Computed values

Task: estimate the optB86b-vdW result for Bi3Br2LiO4 (Amm2, No. 38).
Answer: total magnetic moment per atom 0.00 μ_B/atom